Simulation summary

## Sc4Be3Ge4 (space group R3m)
r²SCAN results
formation energy from the elements: -0.7 eV atom⁻¹

## tetragonal KBa<sub>2</sub>CuO<sub>3</sub> (space group P4/mmm), spin-paired calculation
r²SCAN results
formation energy from the elements: -2.0 eV atom⁻¹

## rhombohedral ScAl<sub>3</sub>CO<sub>4</sub> (space group R3m)
r²SCAN results
formation energy from the elements: -2.5 eV atom⁻¹

## KPdIrF7 (space group C2/c)
r²SCAN results
formation energy from the elements: -1.9 eV atom⁻¹

## MnTcBr6 (space group P-31m)
r2SCANh results
formation energy from the elements: -0.9 eV atom⁻¹

## rhombohedral SiOTe (space group R-3)
GGA-PBE results
formation energy from the elements: -1.3 eV atom⁻¹

## trigonal CoCuAl<sub>3</sub> (space group P3m1)
GGA-PBE results
formation energy from the elements: -0.4 eV atom⁻¹

## trigonal Ru(CN)<sub>2</sub> (space group P-31m)
r²SCAN results
formation energy from the elements: 0.4 eV atom⁻¹

## CeCu2In (space group Fm-3m, No. 225)
GGA-PBE results
formation energy from the elements: -0.3 eV atom⁻¹

## monoclinic Tl<sub>4</sub>SnSe<sub>2</sub>S<sub>2</sub> (space group Cc)
r2SCAN+rVV10 results
formation energy from the elements: -0.5 eV atom⁻¹

## Li2BaP2 (space group I4/mmm)
r²SCAN results
formation energy from the elements: -1.0 eV atom⁻¹

## rhombohedral Ba<sub>2</sub>AsI (space group R-3m)
HSE results
formation energy from the elements: -1.7 eV atom⁻¹

## hexagonal Zr<sub>2</sub>Re<sub>3</sub>Fe (space group P6<sub>3</sub>/mmc)
r²SCAN results
formation energy from the elements: -0.4 eV atom⁻¹

## hexagonal Zr<sub>3</sub>FeAl<sub>3</sub>Si<sub>2</sub> (space group P-62m)
r²SCAN results
formation energy from the elements: -0.6 eV atom⁻¹

## BaSbS (space group P4/nmm)
r²SCAN results
formation energy from the elements: -1.3 eV atom⁻¹

## hexagonal LaGdPb (space group P6<sub>3</sub>/mmc)
r²SCAN results
formation energy from the elements: -0.6 eV atom⁻¹

## hexagonal RbPaS<sub>3</sub> (space group P6<sub>3</sub>/mmc)
r2SCAN+rVV10 results
formation energy from the elements: -1.8 eV atom⁻¹

## Ba2FeSnO6 (space group P4/mmm, No. 123)
r²SCAN results
formation energy from the elements: -2.3 eV atom⁻¹

## Mg3Pt5O12 (space group Cmmm)
r²SCAN results
formation energy from the elements: -1.3 eV atom⁻¹

## cubic TlBa<sub>2</sub>NbO<sub>6</sub> (space group Fm-3m)
r2SCANh results
formation energy from the elements: -2.6 eV atom⁻¹

## orthorhombic Cu<sub>2</sub>GeTe<sub>3</sub> (space group Imm2)
r²SCAN results
formation energy from the elements: -0.1 eV atom⁻¹
experiment: Cu2GeTe3 (phase not stated): formation enthalpy = -92 kJ/mol (298 K, EMF)

## orthorhombic TiCoB<sub>3</sub> (space group Cmcm)
r²SCAN results
formation energy from the elements: -0.8 eV atom⁻¹

## trigonal RaSn<sub>2</sub> (space group P-3m1)
r²SCAN results
formation energy from the elements: -0.5 eV atom⁻¹

## monoclinic LiMgSbO<sub>4</sub> (space group C2/m)
r²SCAN results
formation energy from the elements: -2.1 eV atom⁻¹

## orthorhombic LiCaPt<sub>2</sub>Cd (space group Pmmn)
r²SCAN results
formation energy from the elements: -0.7 eV atom⁻¹

## CaCo2RuB2 (space group Cmmm), no spin
r²SCAN results
formation energy from the elements: -0.2 eV atom⁻¹

## SrMn3O6 (space group R3)
r²SCAN results
formation energy from the elements: -2.3 eV atom⁻¹

## orthorhombic PbMn<sub>2</sub>ThO<sub>6</sub> (space group Pmc2<sub>1</sub>)
r2SCAN+rVV10 results
formation energy from the elements: -2.6 eV atom⁻¹

## tetragonal Fe<sub>2</sub>GaAl (space group I4/mmm)
r²SCAN results
formation energy from the elements: -0.1 eV atom⁻¹

## rhombohedral Ir<sub>3</sub>Te<sub>8</sub> (space group R-3)
r²SCAN results
formation energy from the elements: -0.3 eV atom⁻¹

## rhombohedral Cs<sub>5</sub>GdS<sub>4</sub> (space group R3)
GGA-PBE results
formation energy from the elements: -1.2 eV atom⁻¹

## cubic K<sub>3</sub>AgO (space group Pm-3m)
r²SCAN results
formation energy from the elements: -0.6 eV atom⁻¹